With r2SCAN+U, we obtain for Na2CeScCl8 (P2/m) a net magnetic moment μ of 0.08 μ_B/atom.